Calculated properties

- Pd3Zn5 in P4/mmm: r2SCAN meta-GGA intermediate-to-maximum principal plasma frequency ratio 1, solar absorptance αs (flat surface) 26 %, visible light transmission (VLT) at 10 nm film thickness 31 %, −ε′/ε″ (532 nm) 0.87, reflectance at 532 nm 67 %, reflectance difference between polarizations at 532 nm 3 points
- V4BeC2 in Cmcm: r2SCAN meta-GGA intermediate-to-maximum principal plasma frequency ratio 0.70, solar absorptance αs (flat surface) 44 %, visible light transmission (VLT) at 10 nm film thickness 21 %, −ε′/ε″ (633 nm) 0.00, reflectance at 633 nm 54 %, reflectance difference between polarizations at 633 nm 3 points
- Y4BiTe3 in I4/mmm: r2SCAN+D4 intermediate-to-maximum principal plasma frequency ratio 1, solar absorptance αs (flat surface) 52 %
- HoNi2Ge2 in I4/mmm: r2SCAN+rVV10 intermediate-to-maximum principal plasma frequency ratio 0.76, solar absorptance αs (flat surface) 44 %, visible light transmission (VLT) at 10 nm film thickness 41 %, −ε′/ε″ (633 nm) 0.07, reflectance at 633 nm 43 %, reflectance difference between polarizations at 633 nm 8 points
- Sc4Pt3Al16 in P4/mmm: r2SCAN meta-GGA intermediate-to-maximum principal plasma frequency ratio 1, solar absorptance αs (flat surface) 43 %, visible light transmission (VLT) at 10 nm film thickness 18 %, −ε′/ε″ (633 nm) 0.00, reflectance at 633 nm 56 %, reflectance difference between polarizations at 633 nm 5 points
- Ca2Ga3Ge in Pmm2: r2SCAN meta-GGA intermediate-to-maximum principal plasma frequency ratio 0.90, solar absorptance αs (flat surface) 56 %, visible light transmission (VLT) at 200 nm film thickness 0.00 %, −ε′/ε″ (555 nm) 0.00, reflectance at 555 nm 49 %, reflectance difference between polarizations at 555 nm 32 points
- Ni6Zn2C in Fm-3m: r2SCAN meta-GGA intermediate-to-maximum principal plasma frequency ratio 1, solar absorptance αs (flat surface) 38 %, visible light transmission (VLT) at 10 nm film thickness 32 %, −ε′/ε″ (633 nm) 0.42, reflectance at 633 nm 57 %, reflectance difference between polarizations at 633 nm 0 points
- Ho2MgSn2 in P4/mbm: r2SCAN+rVV10 intermediate-to-maximum principal plasma frequency ratio 0.81, solar absorptance αs (flat surface) 51 %, visible light transmission (VLT) at 10 nm film thickness 23 %, −ε′/ε″ (633 nm) 0.00, reflectance at 633 nm 52 %, reflectance difference between polarizations at 633 nm 9 points